DFT results

[DFT (r2SCAN)] MgRh₆As₄ [P-6m2]: shortest Rh–As bond length = 2.40 angstrom, shortest Mg–As bond length = 2.97 angstrom
[r2SCAN+rVV10] (10-12)-oriented Sr₃Te₂S surface [P-3m1], Sr₃Te₂S-terminated, with Sr₃Te₂S beneath, from the bulk band edges: conduction band minimum below the vacuum level = 2.51 eV
[r2SCAN+U] Ba2MnV2O8(OH) [P21/m], (001) surface, ending in 2 O over Ba, from the bulk band edges: conduction band minimum below the vacuum level = 4.33 eV
[DFT (r2SCAN)] (011)-oriented Ba₄MgSi₂N₆ surface [Fddd], Ba-terminated, with Ba and N beneath: bulk CBM minus lowest unoccupied surface-state energy = 0.83 eV, scalar surface stress ½ Tr f (positive if tensile) = 1.4 N/m
[DFT (r2SCAN)] Si-I, S(Si)–Zn(Si) pair (remark: at or just beyond a band edge in HSE06): charge-state transition level (-/0) referenced to the VBM = 0.90 eV
[DFT (r2SCAN)] (Ni₀.₂₅Fe₀.₇₅)₂B [I4/mcm], statistically disordered mixed crystal: ΔEf = -0.23 eV atom⁻¹
[DFT (r2SCAN)] Ir₃Si₄ [Pnma], P in dilute solid solution (remark: it replaces Si): solution energy at the solubility limit = 0.92 eV, ΔV = -0.1 Å³ per solute atom
[DFT (r2SCAN)] Mn3Se4 [P-1], (011) surface, ending in Se over Mn: sphere-integrated magnetic moment of the topmost manganese atoms = 3.94 μ_B
[DD-RSH-CAM] Pa₃Rh₃Sb₄ [I-43d], point defect Hᵢ: charge-state transition level (0/+) referenced to the VBM = 0.25 eV, charge-state transition level (0/+) under the CBM = 0.48 eV
[hybrid DFT (HSE06)] TlLuSe2 [R-3m], (10-14) surface, ending in Se over TlLu, from the bulk band edges: conduction band minimum below the vacuum level = 2.76 eV
[r2SCAN with HSE06 band edges] IrSbAs [P21/c], Se on As's site (remark: further charges may be stable): charge-state transition level (-/+) referenced to the VBM = 0.90 eV, charge-state transition level (-/+) under the CBM = 0.37 eV
[hybrid DFT (HSE06)] HgCdO2 [C2/m], interstitial Cd (remark: further charges may be stable; The perfect crystal gains by a distortion that a defect or a carrier set off in the larger supercell, so it is probably unstable at 0 K, and these numbers are for the undistorted form): zero-phonon line energy E_ZPL for capture of a hole by the defect with charge +1 = 1.27 eV, lattice reorganization energy λ (h⁺ capture, initial q = +1) = 0.61 eV, mean phonon energy ħω for hole capture at q = +1 = 30 meV, crossing-point barrier for nonradiative multiphonon hole capture by the center in charge state +1 = 0.18 eV, PL peak position for radiative hole capture by the +1 charge state = 0.66 eV, free-to-bound emission linewidth at 300 K (hole capture in charge state +1) = 0.44 eV
[DD-RSH-CAM] In2TeSe2 [I41md], Se on Te's site: charge-state transition level (2-/0) referenced to the VBM = 2.61 eV, charge-state transition level (2-/0) under the CBM = 0.09 eV
[r2SCAN with HSE06 band edges] Ba₄Ti₃O₁₀ [Fmm2], point defect V(O), direct coordinates 0 0.07 0.52, Wyckoff symbol 8c (remark: further charges may be stable): charge-state transition level (+/2+) referenced to the VBM = 3.28 eV, charge-state transition level (+/2+) under the CBM = 0.56 eV
[r2SCAN+rVV10] (001)-oriented C₂₀H₄₄Li₂N₄ surface [P-1], H-terminated, with H (out of CH₂), CH (out of CH₂), H (out of CH₂), CH, CH (out of CH₂) and 2 H beneath: surface formation energy = 0.11 J/m²
[r2SCAN+rVV10] Ta₂PdS₆ [C2/m]: energy cost of exfoliation per unit area (ΔE_exf) = 22.2 meV/Å^2, exfoliation energy = 74 meV per atom, N(EF) of the monolayer = 0.08 per eV per atom, VB–CB overlap (monolayer) = 0.06 eV, work function W of the 2D sheet = 5.69 eV
[DFT (r2SCAN)] (010)-oriented Na₂Zn₂O₃ surface [P2₁/c], Na-terminated, with Zn beneath, from the bulk band edges: ionisation energy = 3.98 eV
[hybrid DFT (HSE06)] InGaZnO₄ [P2/m], Mg(Zn)–Hᵢ pair, alloy with ordered site occupancy (remark: shallow levels aren't counted): only thermodynamically stable charge state = 1 e
[hybrid DFT (HSE06)] Ba₂MgBiSb [Cmc2₁], point defect Al(Mg): charge-state transition level (0/+) referenced to the VBM = 1.18 eV, charge-state transition level (0/+) under the CBM = 0.02 eV
[DD-RSH-CAM] Pb₂ZrTiO₆ [R3m], point defect V(O), site multiplicity 9, Wyckoff letter b, coordinates 0.17, 0.83, 0.29 (remark: further charges may be stable): charge-state transition level (0/2+) referenced to the VBM = 3.07 eV, charge-state transition level (0/2+) under the CBM = 1.28 eV
[DFT (r2SCAN)] (001)-oriented NiCu surface [Pmmn], Cu-terminated, with Ni beneath: outward relaxation of surface Cu atoms relative to the slab center = -0.04 angstrom
[r2SCAN with HSE06 band edges] ordered Ga₀.₅Al₀.₅N [I-42d], point defect N(Ga), in the growth limit that most favours this defect (remark: further charges may be stable): E_form at the VBM (q = +2) = 6.19 eV, E_form at the VBM (q = +1) = 7.18 eV, E_form at the VBM (q = 0) = 9.36 eV, E_form at the VBM (q = -1) = 11.80 eV, E_form at the VBM (q = -2) = 15.75 eV, E_form at the VBM (q = -3) = 19.62 eV
[DD-RSH-CAM] SrCa₂BiN [P4/mmm], point defect V(Sr) (remark: further charges may be stable): charge-state transition level (-/0) referenced to the VBM = 0.00 eV, charge-state transition level (-/0) under the CBM = 0.83 eV, charge-state transition level (2-/-) referenced to the VBM = 0.02 eV, charge-state transition level (2-/-) under the CBM = 0.82 eV
[DFT (r2SCAN)] (100)-oriented Ho₃Pt surface [Pnma], Ho-terminated, with Pt beneath: outward relaxation of surface Ho atoms relative to the slab center = -0.24 angstrom
[r2SCAN with HSE06 band edges] Cu₂ScInO₄ [P-3m1], point defect Hᵢ, in the growth limit that most favours this defect: E_form at the VBM (q = +1) = 0.56 eV, E_form at the VBM (q = 0) = 1.69 eV, E_form at the VBM (q = -1) = 3.87 eV
[hybrid DFT (HSE06)] zinc-blende ZnSe [F-43m], migration of the H interstitial, q=+1: migration barrier for 3D diffusion = 0.55 eV
[DFT (r2SCAN)] Li2SnS3 [C2/c], (001) surface, ending in half a plane of Li over 3 S: surface formation energy = 0.45 J/m²
[DFT (r2SCAN)] (110)-oriented Li₂₃Sr₆ surface [Fm-3m], terminated by half a layer of Li, with 2 Sr beneath: workfunction = 2.85 eV
[DFT (r2SCAN)] (01-11)-oriented Co₂AlSi₂ surface [P-3m1], Si-terminated, with Co beneath: workfunction = 4.68 eV
[r2SCAN+rVV10 with HSE06 band edges] HgCd3Te4 [I-42m], Cd on Hg's site, in the growth that favours it most: defect formation energy with EF halfway between the VBM and CBM = -0.02 eV
[r2SCAN with HSE06 band edges] SnS₂ [Fd-3m], point defect F(S), in the growth limit that most favours this defect (remark: further charges may be stable): defect formation energy with EF halfway between the VBM and CBM = -0.09 eV
[r2SCAN on a learned potential's paths] Sr₂Cu₃O₅ [Cmmm], O diffusion via vacancies, ion charge: -2, path: the easiest: diffusion barrier = 1.00 eV